| formula | symmetry | theory | result |
|---|---|---|---|
| NiIrGe2 | P21/m | DFT-r2SCAN | ρ × λ (worst axis) 49.1 ×10⁻¹⁶ Ω m² |
| Sc4GeC2Sb | P-6m2, No. 187 | DFT-r2SCAN | ρ × λ (worst axis) 181 ×10⁻¹⁶ Ω m² |
| SmCoC2 | Amm2, No. 38 | DFT-r2SCAN | ρ × λ (worst axis) 36.7 ×10⁻¹⁶ Ω m² |
| Hf2MoPd | P4/mmm, No. 123 | DFT-r2SCAN | ρ × λ (worst axis) 17.6 ×10⁻¹⁶ Ω m² |
| ZrCuAuAl | P63mc, No. 186 | DFT-r2SCAN | ρ × λ (worst axis) 19.4 ×10⁻¹⁶ Ω m² |
| CuPtTe4 | P2/m, No. 10 | r2SCAN+rVV10 | ρ × λ (worst axis) 16.3 ×10⁻¹⁶ Ω m² |
| NbMo2B4 | Immm, No. 71 | DFT-r2SCAN | ρ × λ (worst axis) 11.1 ×10⁻¹⁶ Ω m² |
| W2RhIr2B5 | Imm2, No. 44 | DFT-r2SCAN | ρ × λ (worst axis) 21.3 ×10⁻¹⁶ Ω m² |
| Mg2AgAu9 | P4/mmm, No. 123 | DFT-r2SCAN | ρ × λ (worst axis) 10.5 ×10⁻¹⁶ Ω m² |
| Hf6MnGa2 | P-62m, No. 189 | DFT-r2SCAN | ρ × λ (worst axis) 48.4 ×10⁻¹⁶ Ω m² |
| Ta4BP | P4/mcc, No. 124 | DFT-r2SCAN | ρ × λ (worst axis) 22.8 ×10⁻¹⁶ Ω m² |
| Ti3Zn2Al4 | C2/m, No. 12 | DFT-r2SCAN | ρ × λ (worst axis) 45.7 ×10⁻¹⁶ Ω m² |
| CaFe2SiC | Cmcm, No. 63 | DFT-r2SCAN | ρ × λ (worst axis) 59.1 ×10⁻¹⁶ Ω m² |
| Zr8Mn | I4/mmm | DFT-r2SCAN | ρ × λ (worst axis) 13.6 ×10⁻¹⁶ Ω m²; degree of spin polarization of the current -41 % |
| BaIrInSn | R3m, No. 160 | DFT-r2SCAN | ρ × λ (worst axis) 21.8 ×10⁻¹⁶ Ω m² |
| K2CaRhO4 | P2/m, No. 10 | DFT-r2SCAN | ρ × λ (worst axis) 175 ×10⁻¹⁶ Ω m²; degree of spin polarization of the current -100 % |
| Mg3RuZn8 | P3m1, No. 156 | DFT-r2SCAN | ρ × λ (worst axis) 49.8 ×10⁻¹⁶ Ω m² |
| ScZrGaAl | P2/m, No. 10 | DFT-r2SCAN | ρ × λ (worst axis) 16.4 ×10⁻¹⁶ Ω m² |
| Pa4VO10 | R-3m, No. 166 | DFT-r2SCAN | ρ × λ (worst axis) 179 ×10⁻¹⁶ Ω m²; degree of spin polarization of the current 2 % |
| Sr2MgZn3Sn4 | P-4m2 | DFT-r2SCAN | ρ × λ (worst axis) 166 ×10⁻¹⁶ Ω m² |
| Ti2Rh5As | Pbam, No. 55 | DFT-r2SCAN | ρ × λ (worst axis) 205 ×10⁻¹⁶ Ω m² |
| Ti2NiPdCu2In2 | P-4m2, No. 115 | DFT-r2SCAN | ρ × λ (worst axis) 19.6 ×10⁻¹⁶ Ω m² |
| La2Pt3Sn5 | Cmc21, No. 36 | DFT-r2SCAN | ρ × λ (worst axis) 91.6 ×10⁻¹⁶ Ω m² |
| Y3GaSi3 | Imm2, No. 44 | DFT-r2SCAN | ρ × λ (worst axis) 41.7 ×10⁻¹⁶ Ω m² |
| Au5Zn2Al2 | C2/m, No. 12 | DFT-r2SCAN | ρ × λ (worst axis) 12.2 ×10⁻¹⁶ Ω m² |
| Sr2Pt2Ga | C2/c, No. 15 | DFT-r2SCAN | ρ × λ (worst axis) 74.4 ×10⁻¹⁶ Ω m² |
| BaMnRuAs2 | I-4m2, No. 119 | DFT-r2SCAN | ρ × λ (worst axis) 35.4 ×10⁻¹⁶ Ω m²; degree of spin polarization of the current 9 % |
| Ba2PtCu3Sb4 | P-4m2 | DFT-r2SCAN | ρ × λ (worst axis) 46.2 ×10⁻¹⁶ Ω m² |
| Ba3Rh2Zn4 | C2/m, No. 12 | DFT-r2SCAN | ρ × λ (worst axis) 34.6 ×10⁻¹⁶ Ω m² |
| Sc8P3OS4 | R-3m, No. 166 | DFT-r2SCAN | ρ × λ (worst axis) 23.0 ×10⁻¹⁶ Ω m² |
| MgAg3Zn4 | Immm, No. 71 | DFT-r2SCAN | ρ × λ (worst axis) 9.82 ×10⁻¹⁶ Ω m² |
| MoFeNi2 | I4/mmm, No. 139 | DFT-r2SCAN | ρ × λ (worst axis) 11.7 ×10⁻¹⁶ Ω m²; degree of spin polarization of the current -33 % |